First-principles data

When a surface Ru atom (bonded to H, 6 Al and 4 Ru, and to C of the adsorbate; 0.2 Å above the adsorbate-free surface's top heavy atom; one of 2 alike) beside intact adsorbed (benzene)(1,3-cyclohexadiene)ruthenium on bare RuAl(110) (coverage 1.00 per nm²) is calculated with RPBE ΔSCF on r2SCAN+rVV10 geometries (remark: its lab check passed, but had no case like this; partly dissociated, with a bond stretched by over 18%; its calibration, in a metal, may not carry over; at best metastable, as a reacted form is lower), the Ru 3d5/2 core-level binding energy relative to EF (calibrated against one experimental peak) is 278.95 eV.